Relaxed structures from a DFT study of a free-standing (-111) film of 5 cation layers cut from monoclinic (P21/c) Hf0.5Zr0.5O2; Hf and Zr in alternate planes, with 4 × (O added as a peroxide) on each face per 44 Å² cell

They can include metastable forms, forms that only their symmetry keeps from distorting, and reference structures, such as a clean host or a free molecule. Many lattices were held, and may come from another functional. Learned potentials proposed many of the starting structures, and made any amorphous part.

A film (10 Hf, 48 O and 10 Zr atoms), relaxed in r2SCAN+rVV10:
68
Lattice="6.7262 0 0 3.2387 6.5365 0 0 0 30.9" pbc="T T F"
O 2.411 4.654 6.999
O 5.781 2.5 7.34
O 4.272 6.423 7.763
O 8.319 3.851 7.904
O 5.555 3.607 8.282
O 7.148 6.287 8.424
Zr 3.516 4.392 8.634
O 3.248 6.529 8.817
O 3.429 2.277 8.902
Hf 5.354 1.583 9.094
Zr 2.113 0.814 9.333
Hf 7.125 4.393 9.539
O 7.308 2.282 9.81
O 4.161 0.003 9.877
O 5.205 5.303 10.048
O 2.323 4.476 10.377
O 5.142 2.057 11.094
O 2.319 1.13 11.469
O 6.877 4.221 11.696
Zr 7.08 2.04 12.008
O 3.403 6.52 12.014
Hf 5.354 5.622 12.212
Zr 8.847 4.974 12.379
O 4.068 4.089 12.596
Hf 3.842 2.057 12.673
O 7.321 6.411 12.946
O 1.887 2.958 13.201
O 5.784 2.093 13.575
O 5.13 6.092 14.204
O 9.078 5.269 14.604
O 3.609 1.856 14.816
Zr 7.093 6.187 15.113
O 6.897 4.141 15.234
Hf 2.117 3.263 15.378
Zr 5.592 2.584 15.566
O 7.551 1.697 15.681
Hf 3.85 6.21 15.805
O 4.083 4.015 16.136
O 5.367 0.576 16.342
O 5.783 6.311 16.684
O 1.916 3.611 17.384
O 5.834 2.857 17.767
O 3.614 5.975 17.956
Zr 3.855 3.788 18.275
O 3.678 1.76 18.482
Hf 5.608 0.839 18.56
Zr 2.361 0.187 18.702
O 7.54 5.803 18.732
Hf 7.337 3.786 18.949
O 0.853 1.59 19.282
O 5.388 4.7 19.51
O 2.512 4.015 19.877
O 5.425 1.069 20.568
O 2.593 0.38 20.864
O 7.091 3.452 21.057
Zr 0.677 1.356 21.488
O 4.321 3.321 21.471
Hf 5.686 4.939 21.67
O 3.675 5.779 21.665
Zr 2.296 4.121 21.905
O 7.658 5.748 22.049
Hf 4.144 1.349 22.184
O 2.249 2.237 22.561
O 4.327 3.705 22.909
O 4.394 6.245 22.876
O 6.039 1.733 23.023
O 7.264 4.872 23.189
O 5.123 0.998 23.901

A film (10 Hf, 48 O and 10 Zr atoms), relaxed in r2SCAN+rVV10:
68
Lattice="6.7262 0 0 3.2387 6.5365 0 0 0 31" pbc="T T F"
O 8.984 4.91 6.989
O 5.947 2.596 7.38
O 4.318 6.462 7.636
O 8.231 4.055 7.899
O 3.339 2.183 8.003
O 5.5 3.661 8.301
Zr 3.442 4.558 8.552
O 0.067 0.135 8.69
Hf 5.267 1.611 9.026
O 7.242 6.522 9.106
Zr 2.063 0.86 9.291
O 3.362 2.556 9.446
Hf 7.049 4.525 9.556
O 7.305 2.346 9.826
O 5.141 5.393 10.038
O 8.979 4.785 10.329
O 5.165 1.841 11.081
O 2.348 1.1 11.445
O 6.851 4.247 11.667
Zr 7.086 2.034 11.965
O 0.195 0.004 12.154
Hf 5.343 5.637 12.239
O 4.054 4.058 12.45
Zr 8.843 4.984 12.365
Hf 3.859 2.034 12.662
O 7.32 6.395 12.973
O 1.896 2.961 13.171
O 5.781 2.169 13.549
O 5.144 6.017 14.236
O 9.091 5.248 14.605
O 3.612 1.822 14.8
Zr 7.102 6.149 15.129
O 6.912 4.108 15.219
Hf 2.123 3.238 15.361
Zr 5.599 2.565 15.554
O 0.842 1.662 15.678
Hf 3.857 6.17 15.822
O 4.084 3.983 16.115
O 5.382 0.55 16.346
O 5.797 6.234 16.719
O 1.902 3.689 17.351
O 5.846 2.863 17.749
O 3.614 5.963 17.978
O 3.665 1.715 18.3
Zr 3.865 3.762 18.266
Hf 5.601 0.849 18.535
Zr 2.355 0.211 18.718
Hf 7.365 3.776 18.938
O 7.575 5.822 18.894
O 0.81 1.604 19.262
O 5.416 4.694 19.47
O 2.551 3.743 19.84
O 5.348 1.343 20.519
O 2.52 0.514 20.907
O 7.112 3.565 21.134
O 3.562 5.805 21.082
Zr 7.23 1.426 21.456
Hf 5.595 4.986 21.568
Zr 2.373 4.216 21.877
O 4.315 3.473 21.973
Hf 4.112 1.395 22.212
O 7.762 5.854 22.181
O 3.891 5.967 22.533
O 2.143 2.189 22.692
O 6.054 1.702 23.057
O 6.642 5.871 23.146
O 1.929 3.293 23.629
O 5.005 1.455 24.011
